Pd2In2Sn (Pmmn) / r²SCAN / average Bader volume per Pd atom: 20.0 Å³ / average Bader volume per In atom: 20.4 Å³ / average Bader volume per Sn atom: 21.0 Å³
Cs2KAl3F12 (R-3m) / r²SCAN / average Bader volume per Cs atom: 35.6 Å³ / average Bader volume per K atom: 18.2 Å³ / average Bader volume per Al atom: 3.0 Å³ / average Bader volume per F atom: 14.4 Å³
Sc-Au-Al compound Sc₃Au₂Al₄ (C2/m, No. 12) / r²SCAN / average Bader volume per Sc atom: 11.7 Å³ / average Bader volume per Au atom: 32.6 Å³ / average Bader volume per Al atom: 16.4 Å³
Hf2BiAs (P63/mmc) / r²SCAN / average Bader volume per Hf atom: 15.4 Å³ / average Bader volume per Bi atom: 33.1 Å³ / average Bader volume per As atom: 25.7 Å³
BaPtIn (C2/m) / r²SCAN / average Bader volume per Ba atom: 28.5 Å³ / average Bader volume per Pt atom: 28.7 Å³ / average Bader volume per In atom: 30.6 Å³
iron tantalum oxide (Fe₂Ta₂O₇) (C2/m, No. 12) / r²SCAN+U / average Bader volume per Fe atom: 10.7 Å³ / average Bader volume per Ta atom: 10.6 Å³ / average Bader volume per O atom: 15.8 Å³
rubidium sodium indium arsenide (Rb₂NaInAs₂) (Ibam, No. 72) / r²SCAN+rVV10 / average Bader volume per Rb atom: 31.2 Å³ / average Bader volume per Na atom: 10.1 Å³ / average Bader volume per In atom: 22.3 Å³ / average Bader volume per As atom: 44.4 Å³
scandium niobium germanide (Sc₂Nb₃Ge₃) (Amm2, No. 38) / r²SCAN / average Bader volume per Sc atom: 12.0 Å³ / average Bader volume per Nb atom: 17.5 Å³ / average Bader volume per Ge atom: 22.4 Å³
Ca6Mg2Rh (Fm-3m) / r²SCAN / average Bader volume per Ca atom: 21.1 Å³ / average Bader volume per Mg atom: 63.8 Å³ / average Bader volume per Rh atom: 47.6 Å³
C₁₁H₁₁NO₄S (P1̄, No. 2) / r²SCAN+rVV10 / average Bader volume per C atom: 9.8 Å³ / average Bader volume per H atom: 6.2 Å³ / average Bader volume per O atom: 17.1 Å³ / average Bader volume per N atom: 11.6 Å³ / average Bader volume per S atom: 5.5 Å³
potassium copper neptunium chloride (KCuNpCl₆) (P3̄1c, No. 163) / r²SCAN+U+rVV10 / average Bader volume per K atom: 21.5 Å³ / average Bader volume per Cu atom: 12.4 Å³ / average Bader volume per Np atom: 18.3 Å³ / average Bader volume per Cl atom: 32.7 Å³
C₁₆H₁₃CuIN₂P (P1̄, No. 2) / r²SCAN+rVV10 / average Bader volume per N atom: 12.9 Å³ / average Bader volume per H atom: 6.6 Å³ / average Bader volume per Cu atom: 14.2 Å³ / average Bader volume per C atom: 11.4 Å³ / average Bader volume per P atom: 11.7 Å³ / average Bader volume per I atom: 53.1 Å³
barium copper sulfide (BaCu₂S₂) (Pnma, No. 62) / r²SCAN / average Bader volume per Ba atom: 23.9 Å³ / average Bader volume per Cu atom: 13.4 Å³ / average Bader volume per S atom: 22.8 Å³
samarium cobalt silicide (SmCoSi₂) (Cmcm, No. 63) / r²SCAN / average Bader volume per Sm atom: 17.4 Å³ / average Bader volume per Co atom: 14.6 Å³ / average Bader volume per Si atom: 17.3 Å³
cadmium chromium oxide (Cd₂Cr₃O₈) (P1̄, No. 2) / r²SCAN+U / average Bader volume per Cd atom: 15.2 Å³ / average Bader volume per Cr atom: 6.9 Å³ / average Bader volume per O atom: 12.3 Å³
CaHg₂TeO₆ (R3̄, No. 148) / r²SCAN / average Bader volume per Ca atom: 11.3 Å³ / average Bader volume per Hg atom: 18.8 Å³ / average Bader volume per Te atom: 8.4 Å³ / average Bader volume per O atom: 12.8 Å³
Ta-Fe compound TaFe₅ (F4̄3m, No. 216) / r²SCAN / average Bader volume per Ta atom: 14.8 Å³ / average Bader volume per Fe atom: 12.4 Å³
Zr3Cu2 (I4/mmm) / r²SCAN / average Bader volume per Zr atom: 19.8 Å³ / average Bader volume per Cu atom: 16.4 Å³
lanthanum iron boride (La₅Fe₂B₆) (R3̄m, No. 166) / r²SCAN / average Bader volume per La atom: 28.3 Å³ / average Bader volume per Fe atom: 16.3 Å³ / average Bader volume per B atom: 8.8 Å³
ZnHfN2 (I41/amd) / r²SCAN / average Bader volume per Zn atom: 9.8 Å³ / average Bader volume per Hf atom: 10.1 Å³ / average Bader volume per N atom: 12.8 Å³
ZnMnGe₂O₆ (P2₁/c, No. 14) / r²SCAN+U / average Bader volume per Zn atom: 10.0 Å³ / average Bader volume per Mn atom: 9.9 Å³ / average Bader volume per Ge atom: 7.9 Å³ / average Bader volume per O atom: 14.4 Å³
Fe-Pd-Pt compound FePd₂Pt₈ (C2/m, No. 12) / r²SCAN / average Bader volume per Fe atom: 9.3 Å³ / average Bader volume per Pd atom: 14.0 Å³ / average Bader volume per Pt atom: 16.0 Å³
lutetium nickel silicide (Lu₃Ni₆Si₂) (Im3̄m, No. 229) / r²SCAN / average Bader volume per Lu atom: 15.1 Å³ / average Bader volume per Ni atom: 13.3 Å³ / average Bader volume per Si atom: 16.1 Å³
Fe₃O₂(BO₃) (Pbam, No. 55) / r²SCAN+U / average Bader volume per Fe atom: 8.8 Å³ / average Bader volume per B atom: 1.6 Å³ / average Bader volume per O atom: 12.4 Å³